HISS predicts that the N_{O} defect in C-type scandia (net spin moment: 1 μB for charge +2, 0 μB for charge +1) (remark: such values missed their lab check) has a photoluminescence linewidth at 0 K for recombination of a conduction-band electron with the defect in charge state +2 of 0.69 eV and a FWHM at 0 K of the luminescence from hole capture by a centre of charge +1 of 0.70 eV.
RPBE-D3//r²SCAN+rVV10 predicts that O3 adsorbed on β-Si3N4(0001) with 6.0 Cl and 6.0 NH per nm² (coverage 0.67 per nm², intact) (remark: not checked against measurements; at best metastable, as a reacted form is lower in r2SCAN+rVV10) has a binding energy to the surface (negative if bound) of -0.09 eV.
harmonic transition-state theory on RPBE//rev-vdW-DF2 gives the O-transfer step from adsorbed OCHC(C)CHO to the Ir(100) surface, OCHC(C)CHO* → CHC(C)CHO* + O* a log10 of the rate constant of the forward reaction in s⁻¹ at 200 °C of -1.7, a log10 of the rate constant of the forward reaction in s⁻¹ at 300 °C of 1.0, a log10 of the rate constant of the forward reaction in s⁻¹ at 400 °C of 3.0 and a log10(k_rev/s⁻¹) at 300 °C, per site at unit coverages of 5.4.
r²SCAN+rVV10 predicts that free-standing rs-MgO(100) (bulk space group Fm-3m, thickness of 7 cation layers) (1 Sr (on Mg) per 79 Å² 3×3 cell, clean faces, dopants in the first cation layer) (remark: this method missed its lab check) has a Sr segregation energy relative to the central layer of the film, negative for favorable segregation of -2.762 eV per Sr.